Calculated properties

Within r2SCAN meta-GGA, VNiGa (P-62m) is found to have a field gradient Vzz (V) of -4.60 ×10²¹ V/m², a field gradient's asymmetry (V) of 0.50, a quadrupole coupling size (V) of 5.78 MHz, a highest NQR line (V) of 1.21 MHz, a field gradient Vzz (Ga) of 5.91 ×10²¹ V/m² and a field gradient's asymmetry (Ga) of 0.13.